DFT results

HSE06 hybrid DFT run on Sc3Ni6Zn2In (Immm) finished: V/N = 14 Å³ per atom